Simulation summary

When Hf substituting for Al neighboring Sc substituting for Al in wurtzite aluminum nitride in No. 186 (charge -1, spin 1, about Cs symmetry, nucleus: Sc with 4 N at 2.09 to 2.15 Å, part of the defect, 2.79 Å from the atom with the most spin) is calculated with PBEsol on HSE06 geometries, the net spin on the atom (in its Voronoi cell) is 0.528 electrons. When a free-standing (111) slab, 0.2 nm thick, of nickel in No. 225 (1 atom thick, at 300 K, current in the [10-1] direction) is calculated with RPBE on rescaled PBEsol geometries (remark: not checked against measurements), the ballistic conductance per width is 7.14 G₀/nm, the ballistic conductance per cross-sectional area is 2.70 ×10¹⁵ S/m², the ratio to the bulk's ballistic conductance per area is 1.55, the ratio to the bulk's conductivity (at the same constant relaxation time) is 2.09 and the share of the ballistic conductance in the majority spin channel is 24 %. When an O atom (bonded to 3 Hf at 2.02 to 2.13 Å; 1.8 Å from the defect's centre; 3.3 Å into the amorphous HfO2 from the interface) at an O vacancy (charge +2; 4.2 Å into the amorphous HfO2 from the interface) in a stack of 1L WS2 covered by amorphous HfO2 is calculated with PBEsol ΔSCF on HSE06+D3(BJ) geometries (remark: atoms' shifts narrowly missed their lab check; one small model of the interface), the core-level O 1s binding-energy shift (relative to the mean line inside the amorphous HfO2 without the defect) is 0.85 eV, the initial-state part of the O 1s shift (relative to the mean line inside the amorphous HfO2 without the defect) is 0.86 eV and the final-state (screening) part of the O 1s shift (relative to the mean line inside the amorphous HfO2 without the defect) is -0.01 eV. When a near-interfacial In DB backed by one O and two P in the Al2O3/InP(001) heterostructure (In-terminated substrate) (0.5 Å into the InP from interface 1, the upper cation-terminated (001) face of InP against Al2O3, total charge 0, reaction: In• + HCl → In-Cl + H) is calculated with HSE06 + transition-state theory with a kT/h prefactor (remark: one path at one site in one model; the released atom ends up bonded, not free; a higher saddle may be missing; not checked against measurements), the log10 of the zero-point-corrected forward rate per second (at 125 °C) is 5.3 and the log10 of the zero-point-corrected forward rate per second (at 400 °C) is 8.7. When a threefold-coordinated Si atom bonded to one Ge, one O and one Si near the interface of SiO2 with Si0.5Ge0.5(001) pseudomorphically strained to Si (0.7 Å into the Si0.5Ge0.5 from interface 2, total charge 0, reaction: Si• + H2O → Si-OH + H) is calculated with HISS + transition-state theory with a kT/h prefactor (remark: one path at one site in one model; the bonds that change differ from those named; the released atom ends up bonded, not free; only one step of a longer route, starting from an intermediate; not checked against measurements), the log10 of the zero-point-corrected reverse rate per second (at 125 °C) is 2.8 and the log10 of the zero-point-corrected reverse rate per second (at 400 °C) is 7.2. We ran HSE06 ΔSCF on r²SCAN+rVV10 geometries on a C atom (in C9H17HfN2; bonded to 3 H and N; C-N 1.45 Å; one of 3 alike) of reacted HfCp(NMe2)3 (split into C9H17HfN2 (on O) and C2H6N (on Sn)) on bare (110) surface of rutile SnO2 (surface coverage 0.78 nm⁻²) (remark: not checked against measurements; other products may be lower) and found that its core-level C 1s binding-energy shift (relative to C bonded to 3 H and N in gaseous HfCp(NMe2)3) is 0.87 eV. When a surface Cu atom (bonded to 9 Cu, and to Ta of the adsorbate; 0.1 Å above the adsorbate-free surface's top heavy atom) beside the adsorbed product of the step Ta(NMe2)5 → Ta(NMe2)4* + NMe2* on bare Cu(111) (coverage 1.14 per nm²) is calculated with r²SCAN+rVV10 (remark: the product may have lower forms), the shortest bond length Cu-Cu is 2.49 Å, the longest bond length Cu-Cu is 2.60 Å and the bond length Cu-Ta (to the adsorbate) is 3.39 Å. When the etch step (*NH)(*O)2SiF + H2O(g) → (*O)2SiF(OH)···*NH2 (H2O adding across the Si-N back bond; NH in place of one of the site's O neighbours) on hydroxylated α-cristobalite SiO2(101) with 4.9 single silanols per nm² (A = 1.63 nm² per surface cell) is calculated with RPBE//r²SCAN+rVV10 (remark: r2SCAN+rVV10 missed its lab check on barriers), the activation barrier (from the adsorbed state) is 1.57 eV, the transition-state energy (relative to the separated reactants) is 1.24 eV and the reverse barrier is 0.82 eV. We ran PBEsol on HSE06 geometries on F on O's site next to La on Zr's site in HfZrO4 in Pc (polar orthorhombic phase, Hf and Zr in alternate (001) planes, charge +1, spin 1/2, on the O site with 2 Hf and 1 Zr at a mean 2.11 Å, about C1 symmetry, nucleus: Hf with 7 O at 2.02 to 2.27 Å, 4.02 Å from the atom with the most spin) (remark: a lower, rearranged state exists; the isotropic part lacks core polarization) and found that its isotropic ¹⁷⁷Hf hyperfine coupling a is 8.54 MHz and its axial ¹⁷⁷Hf hyperfine coupling b (A∥ = a + 2b) is 5.38 MHz. We ran GGA-PBEsol on perovskite-type CaTiO3 in which lead replaces 6 of the calcium atoms in 8 formula units (one quasi-random cell, stress-free, space group Pmm2) (remark: not checked against measurements; functionals give different forms of the perovskite cell) and found that its lowest zone-center optical phonon (40-atom cell, no LO-TO splitting) is 53 cm-1 and its highest zone-center optical phonon (40-atom cell, no LO-TO splitting) is 848 cm-1. We ran r²SCAN on the defect pair of copper and off-center fluorine, each replacing one ruthenium atom, in ruthenium in No. 194 (2.19 Å pair in a 96-site cell, parent sites 2.71 Å apart, 3 host atoms common to both first shells, F–Ru coordination number 3) (remark: this method missed its lab check on indium's pairs in Cu and Ag; may include binding to the vacancy beside F) and found that its binding energy (positive if they attract) is 0.376 eV. We ran HISS on a missing O atom in theta-alumina (O site, CN = 3 (Al), d_avg = 1.83 Å, M = 0 μB (q = +2), 1 μB (q = +1)) (remark: one charge is never the lowest (negative U); such values missed their lab check) and found that its vertical emission energy if radiative (electron capture at charge +2) is 1.11 eV, its vertical photoionization energy (electron release from charge +1) is 6.09 eV, its vertical emission energy if radiative (hole capture at charge +1) is 1.74 eV and its vertical photoionization energy (hole release from charge +2) is 6.73 eV. When Li substituting for Zn neighboring Mg substituting for Zn in IGZO in No. 10 (Ga and Zn ordered in rows, charge 0, spin 1/2, about C1 symmetry, nucleus: O with 1 Ga at 1.91 Å, 1 Li at 2.03 Å and 1 Zn at 2.03 Å, with the most spin) is calculated with r²SCAN on HSE06 geometries, the quadrupole coupling eQVzz/h of ¹⁷O is -11.4 MHz and the net spin on the atom (in its Voronoi cell) is 0.734 electrons. When an O atom (bonded to 1 Ga and 3 Zn; 3.18 Å from the defect) at an O vacancy holding one H (charge -1; as H on metal; the missing O was bonded to 2 Ga and 2 Zn; nearest metals Ga at 1.1 Å, Ga at 1.7 Å, Zn at 2.3 Å, Zn at 2.4 Å and Zn at 3.5 Å) in amorphous gallium zinc oxide with an atomic Ga:Zn ratio of 1:1 is calculated with r²SCAN (remark: such values missed their lab check; a learned potential made the glass; metals trap two of the electrons), the quadrupole coupling C_Q of ¹⁷O is -2.13 MHz and the field-gradient asymmetry η is 0.26. When the reaction Ge-O + CH3OH → Ge-OCH3 + H-O of one molecule with one Ge-O bond in GeO2 in non-crystalline form (3-bond average, typical sites) is calculated with r²SCAN+rVV10 (remark: barely checked against measurements; a learned potential made the glass; probably about 0.2 eV too low, to judge by coupled cluster on molecules; at some sites the attacked bond doesn't fully break; at some sites a higher saddle may lie on the way; at some sites it includes the molecule's move from another atom, where it may react more easily), the activation barrier (from the molecule's lowest state beside the bond) is 1.27 eV. When an O atom (neighbours Ga at 1.96 Å (which has 5 O), Zn at 2.04 Å (5 O), In at 2.11 Å (6 O), Ga at 2.16 Å (5 O)) in a-In–Ga–Zn–O with cation ratio In:Ga:Zn = 1:3:2 (melt-quench model no. 8, without defects, 1 eV smearing, energy calibration from the experimental ZnO peak position) is calculated with r²SCAN with a full core hole (remark: such values missed their lab check; a learned potential made the glass), the onset of the O K-edge absorption (where the cross-section reaches 0.25 Mb) is 531.78 eV, the centroid of the O K-edge absorption (over 528 to 548 eV) is 539.00 eV, the peak energy of the O K-edge absorption (1st of 4 peaks) is 534.1 eV, the peak energy of the O K-edge absorption (2nd of 4 peaks) is 539.8 eV, the peak energy of the O K-edge absorption (3rd of 4 peaks) is 543.1 eV and the peak energy of the O K-edge absorption (4th of 4 peaks) is 546.5 eV. When a C atom (in C9H17N2O3Zr; bonded to 3 H and N; one of 3 alike) of the adsorbed product of the step O-Zr(C5H5)(NMe2)2* + O3 → O-Zr(C5H5)(NMe2)(NMeCH2-OOOH)* (earlier: ZrCp(NMe2)3 binds at O-H and loses NMe2 as HNMe2) on hydroxylated monoclinic ZrO2(-111), with 4.5 bridging OH per nm² (coverage 0.75 per nm²) is calculated with PBEsol ΔSCF on r²SCAN+rVV10 geometries (remark: not checked against measurements; the product may have lower forms), the core-level C 1s binding-energy shift (relative to C bonded to 3 H and N in gaseous ZrCp(NMe2)3) is -0.90 eV. When the ligand transfer F* + HCl → Cl* + HF, which hands Cl to a top Sc atom (originally bonded to 6 F) on sixfold-coordinated site on ScF3(100) (A = 1.62 nm² per surface cell) is calculated with r²SCAN+rVV10, the length of the new Cl-Sc bond in the product is 2.31 Å. When a recoiling N atom in BN (hexagonal BN structure, bonded to 3 B, 192-atom cell at 0 K, at r2SCAN+rVV10's lattice, kicked about 3° off [-1010], 3° from pointing at a bonded neighbour, on a line that passes 0.1 Å from the B atom 1.4 Å ahead) is calculated with r²SCAN molecular dynamics (remark: not checked against measurements; from the kinematics of one head-on collision with a free atom), the minimum H ion energy to give the threshold recoil (for any lasting damage) is 339 eV, the minimum He ion energy to give the threshold recoil (for any lasting damage) is 123 eV, the minimum B ion energy to give the threshold recoil (for any lasting damage) is 86.2 eV, the minimum F ion energy to give the threshold recoil (for any lasting damage) is 86.8 eV, the minimum Ar ion energy to give the threshold recoil (for any lasting damage) is 110 eV and the minimum As ion energy to give the threshold recoil (for any lasting damage) is 160 eV. We ran r²SCAN on Y migration by the vacancy mechanism in NbC in Fm-3m (on Nb's site, paired with a vacancy of Nb) and found that its Bader charge of Y (at the transition state) is 1.76 e, its magnetic moment of Y (at the transition state) is 0 μB, its relaxation volume (at the transition state) is 12.4 Å³ and its shortest Y-C distance (at the transition state) is 2.31 Å. We ran transition-state theory on RPBE with r²SCAN+rVV10's prefactor on a single Mo adatom at an A step (with a square microfacet) of Al(111) (remark: the same calculation in r2SCAN+rVV10 missed its lab check on barriers; the adatom is metastable, as it's lower once it enters or rearranges the surface; the prefactor is assumed, and may be tenfold off; only a scale, as the barrier is under 3 kT) and found that its rate per path of descending the step by exchange (25 °C) is 3.3e+12 s⁻¹, its rate per path of descending the step by exchange (100 °C) is 3.4e+12 s⁻¹, its rate per path of descending the step by exchange (250 °C) is 3.5e+12 s⁻¹ and its rate per path of descending the step by exchange (400 °C) is 3.5e+12 s⁻¹. When (CH3)3CNH2 adsorbed on Mo(110) precovered with 1.8 CH2CHCHCH2 per nm² (1.12 nm² cell) is calculated with optB88-vdW//rev-vdW-DF2 (remark: the same calculation in rev-vdW-DF2 missed its lab check on clean surfaces; the layer has a lower arrangement that the search missed), the adsorption energy (negative if bound) is -1.25 eV and the change in adsorption energy from the clean surface (positive if weaker) is 0.15 eV. We ran r²SCAN on Y migration by the vacancy mechanism in HfN in Fm-3m (on Hf's site, paired with a vacancy of Hf) (remark: not checked against measurements) and found that its solute-vacancy binding energy (positive if they attract) is 0.03 eV. We ran rev-vdW-DF2 on solid Ga(C9H15O2)3 (C9H15O2 has SMILES CCCCC(C(C)=O)=C(C)[O-]) (hypothetical molecular crystal built by substitution into the Co analogue's structure, P-1, 2 f.u. per primitive cell) (remark: this method missed its lab check on differences between like compounds; this functional's sublimation energies depend on the pseudopotentials) and found that its static sublimation energy (no vibrations) is 199.6 kJ/mol, its sublimation enthalpy at 298 K (estimated as the static energy minus 2RT) is 194.6 kJ/mol, its energy to separate the crystal into unrelaxed molecules is 222.2 kJ/mol and its energy change of a free molecule on relaxing from its shape in the crystal is -22.7 kJ/mol. We ran transition-state theory with Eckart tunneling on PBE0-D3(BJ)//ωB97X-D3(BJ) on the reaction of SiF2(NH2)2 with NH3 to form SiF(NH2)3 and HF in the gas phase (remark: the same calculation in ωB97M-V missed its lab check on rates) and found that its log10 of the rate constant in cm³ molecule⁻¹ s⁻¹ (100 °C, high-pressure limit) is -24.8, its log10 of the rate constant in cm³ molecule⁻¹ s⁻¹ (200 °C, high-pressure limit) is -22.5, its log10 of the rate constant in cm³ molecule⁻¹ s⁻¹ (300 °C, high-pressure limit) is -21.0 and its log10 of the rate constant in cm³ molecule⁻¹ s⁻¹ (400 °C, high-pressure limit) is -20.0. We ran r²SCAN+rVV10 on MoO2Cl2 adsorbed on GaN(10-10), with one OH on each top Ga and one H on each top N (coverage 1.01 per nm², intact) (remark: not checked against measurements) and found that its adsorption energy (negative if bound) is -1.67 eV. We ran r²SCAN on N on As's site next to a vacancy of Ga in zinc-blende GaAs in F-43m (in its lowest form at each charge) and found that its relaxation volume (charge -2, Fermi level at the valence band top) is -32.0 Å³, its relaxation volume (charge -2, Fermi level at the conduction band bottom) is -67.4 Å³, its slope of the formation energy with tensile biaxial strain in the (001) plane (charge -2, Fermi level at the valence band top, minimum over orientations) is 139 meV/%, its slope of the formation energy with tensile biaxial strain in the (001) plane (charge -2, Fermi level at the valence band top, maximum over orientations) is 179 meV/%, its slope of the formation energy with tensile strain under uniaxial stress along [110] (charge -2, Fermi level at the valence band top, minimum over orientations) is 39 meV/% and its slope of the formation energy with tensile strain under uniaxial stress along [110] (charge -2, Fermi level at the valence band top, maximum over orientations) is 137 meV/%. When RhF6 adsorbed on Si-terminated MnP-type RhSi(011) (axes b < a < c) precovered with 3.8 N(CH3)2 per nm² (1.58 nm² cell) is calculated with rev-vdW-DF2 (remark: this method missed its lab check on clean surfaces; the layer rearranges into a higher form than its reference, and a lower one may exist), the adsorption energy (negative if bound) is -6.76 eV. We ran BEEF-vdW on rev-vdW-DF2 geometries on an ordered monolayer of the thiol C6H5F9S (R-SH → RS* + ½ H2, R = 1H,1H,2H,2H-perfluorohexyl) on clean Ta(110) (areal density 3.26 nm⁻², 1-molecule supercell) (remark: this kind of calculation missed its lab check; such changes were mostly too negative) and found that its change in work function on coating is 0.01 eV. When perovskite BaTiO3 with 4 Na for Ba and 4 Ta for Ti in 8 formula units (one quasi-random cell, stress-free) is calculated with r²SCAN+rVV10 (remark: not checked against measurements), the energy relative to 0.5 perovskite BaTiO3 + 0.5 perovskite NaTaO3 is 168.8 meV per formula unit. We ran r²SCAN with HSE06 band edges + a hydrogenic model with r²SCAN's band mass on Sn substituting for Ga in Ga3AlP4 in No. 215 (chemically ordered alloy, growth conditions giving the lowest formation energy, Δμ(Sn) = 0 eV, Δμ(Ga) = -0.94 eV with respect to elemental Sn and Ga) (remark: not checked against measurements) and found that its formation energy with Fermi level at valence band top (charge 0) is 1.44 eV. We ran GGA-PBEsol on C substituting for S neighboring Re substituting for Mo in molybdenite (molybdenum disulfide) in No. 194 (2H polytype, at the measured lattice, charge +1, Cs symmetry, local vibrational mode: the 3rd highest of 3) and found that its harmonic wavenumber is 593 cm-1.